crystal, system, theory, remark, result
amorphous In-Ga-Zn oxide (In:Ga:Zn = 5:1:6), "Ga atom (neighbours O at 1.81, 1.89 and 1.89 Å; H at 1.62 Å; nearest metal In at 3.04 Å; 1.62 Å from the defect) at an O vacancy holding one H (charge 0; as H on metal; the missing O was bonded to 1 In, 1 Ga and 1 Zn; nearest metals Ga at 2.0 Å, In at 2.1 Å, Zn at 2.5 Å, Zn at 3.3 Å and Zn at 3.7 Å)", HSE06 on r²SCAN geometries, a learned potential made the glass; it may ionize in a larger cell; this form is never the stable one in HSE06, s contribution to the local spin moment in the PAW sphere 0.009 electrons; p component of the local spin magnetization in the PAW sphere 0.017 electrons; d-orbital spin population in the atom's PAW sphere 0.003 electrons
HfF4(100) with an extra HfF4 formula unit, "reaction Hf(CO)* + 4 F* → HfF4(CO)(g) at the added Hf atom (originally bonded to 6 F), 1.52 nm² surface cell", r²SCAN+rVV10, not checked against measurements, energy change on desorption of the etch product 2.31 eV